Simulation summary

PET-OMAD-S (machine-learned potential) gives Ag₃SbS₂Te₂ in C2 an E_form of -0.02 eV atom⁻¹.